compound & space group & system & method & remark & result \\
\hline
trigonal NbSiC$_{2}$ & P3m1 & - & rSCAN & - & DOS near E$_{F}$ (about ±0.2 eV) 0.201 states/eV per atom \\
trigonal VReSTe$_{3}$ & P3m1 & at 2 GPa & rVV10 & - & DOS near E$_{F}$ (about ±0.2 eV) 0.954 states/eV per atom \\
trigonal HfTi$_{2}$CN$_{2}$ & P3m1 & - & optB88-vdW & - & DOS near E$_{F}$ (about ±0.2 eV) 0.358 states/eV per atom \\
rhombohedral La$_{2}$FeScO$_{6}$ & R$\bar{3}$ & - & DFT (PBE) & - & DOS near E$_{F}$ (about ±0.2 eV) 0.559 states/eV per atom; spin polarization ratio near the Fermi energy -100 % \\
tetragonal HfGeN$_{2}$ & P4/mmm & - & MS2 & - & DOS near E$_{F}$ (about ±0.2 eV) 0.359 states/eV per atom; mean carrier speed at the Fermi energy 7.338 10⁵ m/s \\
B2 TiPd & Pm$\bar{3}$m & - & r2SCAN meta-GGA & - & DOS near E$_{F}$ (about ±0.2 eV) 1.399 states/eV per atom; mean carrier speed at the Fermi energy 3.821 10⁵ m/s \\
rhombohedral Ga$_{2}$PAs & R$\bar{3}$m & - & r2SCAN meta-GGA & - & DOS near E$_{F}$ (about ±0.2 eV) 0.431 states/eV per atom; mean carrier speed at the Fermi energy 8.385 10⁵ m/s \\
α-NiS & - & - & DFT (PBE) & - & DOS near E$_{F}$ (about ±0.2 eV) 0.668 states/eV per atom; mean carrier speed at the Fermi energy 3.309 10⁵ m/s \\
InLiO & P4/mmm & - & DFT-LDA & doubtful & DOS near E$_{F}$ (about ±0.2 eV) 0.165 states/eV per atom \\
tetragonal CuSnO$_{2}$ & P4mm & +3% biaxial strain in the (001) plane, other dimensions held & rev-vdW-DF2 & doubtful & DOS near E$_{F}$ (about ±0.2 eV) 0.532 states/eV per atom; mean carrier speed at the Fermi energy 2.722 10⁵ m/s \\
tetragonal Ni$_{6}$CdAlC$_{2}$ & P4/mmm & - & DFT (PBE) & - & DOS near E$_{F}$ (about ±0.2 eV) 0.551 states/eV per atom \\
rhombohedral Sb & R-3m & -2.25% biaxial strain in the (10-10) plane, other dimensions held & DFT (PBEsol) & doubtful: the k-mesh, or the interpolation on it, may be too coarse & DOS near E$_{F}$ (about ±0.2 eV) 0.113 states/eV per atom \\
CN₄Ta₄W & #156 & - & r2SCAN meta-GGA & - & DOS near E$_{F}$ (about ±0.2 eV) 0.211 states/eV per atom \\
RuCoSi2 & P4/mmm & - & TPSS & - & DOS near E$_{F}$ (about ±0.2 eV) 0.441 states/eV per atom; mean carrier speed at the Fermi energy 3.972 10⁵ m/s \\
cubic SiSn & Fm$\bar{3}$m & - & r2SCAN meta-GGA & - & DOS near E$_{F}$ (about ±0.2 eV) 0.512 states/eV per atom; mean carrier speed at the Fermi energy 12.92 10⁵ m/s; structural energy difference relative to the R3m form 212.0 meV/atom \\
monoclinic TaNb$_{2}$CN$_{2}$ & C2 & - & DFT (PBE) & - & DOS near E$_{F}$ (about ±0.2 eV) 0.425 states/eV per atom \\
Co5Cu3 & Fmm2 & -0.5% biaxial strain in the (010) plane & DFT-LDA & - & DOS near E$_{F}$ (about ±0.2 eV) 1.032 states/eV per atom; spin polarization ratio near the Fermi energy -65.14 %; largest local magnetic moment (spin contribution) 1.475 Bohr magnetons \\
BiTiO3 & Pm-3m & at 8 GPa & PBE+rVV10L+U & - & DOS near E$_{F}$ (about ±0.2 eV) 0.440 states/eV per atom \\
tetragonal LaIn$_{2}$Sn & P4/mmm & +0.5% biaxial strain in the (110) plane & DFT (PBEsol) & doubtful: the k-mesh, or the interpolation on it, may be too coarse & DOS near E$_{F}$ (about ±0.2 eV) 0.640 states/eV per atom; mean carrier speed at the Fermi energy 4.842 10⁵ m/s \\
orthorhombic Sr$_{2}$Zr$_{2}$SSe$_{5}$ & Amm2 & - & DFT (PBE) & doubtful & DOS near E$_{F}$ (about ±0.2 eV) 0.140 states/eV per atom \\
ZrSnS2Se2 & Pm & - & PBE+D3(BJ) & - & DOS near E$_{F}$ (about ±0.2 eV) 0.170 states/eV per atom \\
tetragonal TiRh$_{2}$Al & P4/mmm & - & RPBE & - & DOS near E$_{F}$ (about ±0.2 eV) 0.853 states/eV per atom; mean carrier speed at the Fermi energy 2.861 10⁵ m/s \\
L11 PtCu & - & +2% uniaxial strain along [0001], other dimensions held & DFT-LDA & - & DOS near E$_{F}$ (about ±0.2 eV) 0.394 states/eV per atom; mean carrier speed at the Fermi energy 7.983 10⁵ m/s; energy relative to the unstrained structure 6.290 meV/atom; axial stress under uniaxial loading (tensile positive) 7.413 GPa \\
tetragonal W$_{7}$Mo & P$\bar{4}$m2 & +2% uniaxial strain along [110] & TPSS & doubtful & DOS near E$_{F}$ (about ±0.2 eV) 0.396 states/eV per atom \\